Calculated properties

Formula  Symmetry  Case  Functional  Remark  Result
an O vacancy in amorphous In-Zn oxide (In:Zn = 2:1)  -  Fermi level at the conduction band minimum, against ½O2  r2SCAN meta-GGA  a learned potential made the glass; not checked against measurements  standard deviation over sites of the formation energy (charge +2) 0.47 eV
pristine NiSi(010) in the Pnma setting with b as the smallest lattice parameter  -  surface Ni atom (bonded to 4 Si, and to Cl of the adsorbate; 0.1 Å above the adsorbate-free surface's top heavy atom; one of 2 alike) beside intact adsorbed SiHCl3, coverage 0.89 × 10¹⁴ cm⁻²  r2SCAN on r2SCAN+rVV10 geometries  the thin slab distorts; the surface is metastable, as it has a lower form; at best metastable, as a reacted form is lower  Bader charge of Ni (ground state) -0.31 e; Bader charge of Ni (with the core hole, counting its charge) 0.05 e; range of the initial-state Ni 2p3/2 shifts over the like atoms (highest less lowest) 0.09 eV
breaking of the Si-O bond in a cluster model of SiO2, Si(OH)3-OSiF3, by HF with H3O⁺ participation in the aqueous phase  -  microsolvated by 3 additional H2O, c(preassociated etchant) = 1 mol/L, associative path  r2SCAN-D4/SMD//B3LYP-D4  this method missed its lab check; the change with temperature is unreliable  log10 of the Eyring rate per bond in s⁻¹ (80 °C, 1 mol/L of preassociated etchant) 4.6
baddeleyite-type TiO2 with 3 Zr for Ti in 8 formula units  -  single quasi-random supercell, zero stress  DFT-LDA  not checked against measurements; these methods wrongly put other TiO2 phases below rutile; the baddeleyite-type cell's phonons weren't tested  energy relative to the rutile phase -106.6 meV per formula unit
RhHCl2* + H* → RhCl2* + H2* on RhAl(110) (Al/Rh termination)  -  -  r2SCAN+rVV10//rev-vdW-DF2  this method puts whole depositions too far uphill  reaction energy (each species adsorbed separately) 0.16 eV
freestanding polar orthorhombic (Pmn2_1) HfO2 (100) slab with 12 cation layers  -  clean slab, indexed to a 3.4 × 5.1 × 3.8 Å bulk cell  one-shot HSE06 on r2SCAN+rVV10 orbitals and geometries  not checked against measurements; the k-mesh can miss a band edge  electron affinity (from the bulk band edge, mean of both faces) 0.98 eV
gas-phase reaction PtMe2(tmeda) → PtMe(tmeda) + Me  -  tmeda: tetramethylethylenediamine  ωB97M(2)//PBE0-D3(BJ)  not checked against measurements  bond dissociation enthalpy at 298 K 323.9 kJ/mol
the aqueous conversion of [Hf(C3H6NO2)(OH)3(H2O)] (distorted octahedral, singlet, ligand bound by 1 amine N and 1 carboxyl O) to [Hf(C3H7NO2)(OH)4(H2O)] (octahedral, singlet, ligand bound by 1 carboxyl O, protonated at amine N)  -  balanced by liquid water; ligand, in any protonation state: β-alaninate  LC-ωPBE-D3(BJ)/SMD//B3LYP-D4 with no outer waters  not checked against measurements  standard Gibbs energy change at 25 °C 9.6 kJ/mol
Cu2O(100) with 5.6 bridging OH per nm² (a model of copper's native oxide) versus amorphous SiO2 with 4.1 OH per nm²  -  initial uptake of MoCl5 after the inhibitor butanethiol (100 Pa; a layer with a one-molecule gap in each cell wherever it stays), precursor at 10 Pa  transition-state theory on HSE06-D3(BJ)//r2SCAN+rVV10 (no better than guessing on published processes)  r2SCAN+rVV10 missed its lab check on sticking probabilities; first steps on ideal surfaces, not a film's selectivity; one patch of a glass that a learned potential made; the slab has a lower form; this approach missed its lab check on selectivity; uptake on SiO2 may be too low; uptake on oxidised Cu may be too low  log10 of the uptake rate on oxidised Cu over that on SiO2 (400 °C) -1.3; log10 of the uptake rate on oxidised Cu over that on SiO2 (550 °C) -1.2
PdSi (palladium monosilicide)  Pnma  slip along [010] on the (101) plane, slip between adjacent atomic layers 1.55 Å apart, cell setting with b < a < c  r2SCAN meta-GGA  not checked against measurements  unstable stacking fault energy (relaxed only along the normal) 1041 mJ/m²; fraction of the slip at the energy's maximum (relaxed only along the normal) 0.5; greatest restoring stress (relaxed only along the normal) 9.55 GPa
reaction Co(NO)* → Co* + NO* on Si-terminated CoSi2(111)  -  -  harmonic transition-state theory on rev-vdW-DF2  this method missed its lab check on barriers; an earlier saddle may be higher  log10 of the forward rate constant in s⁻¹ (200 °C) -3.9; log10 of the forward rate constant in s⁻¹ (300 °C) -1.1; log10 of the forward rate constant in s⁻¹ (400 °C) 0.8; log10 of the backward rate constant in s⁻¹ (300 °C, per site at unit coverages) 9.2
AlN (aluminium nitride)  -  point defect V_N, charge 0, spin 1/2, about Cs symmetry, nucleus: N with 4 Al at 1.88 to 1.90 Å, 3.59 Å from the atom with the most spin, mean of 2 alike  PBEsol on HSE06 geometries  -  isotropic ¹⁴N hyperfine coupling a 8.55 MHz; axial ¹⁴N hyperfine coupling b (A∥ = a + 2b) 1.00 MHz; quadrupole coupling eQVzz/h of ¹⁴N 0.21 MHz; net spin on the atom (in its Voronoi cell) 0.023 electrons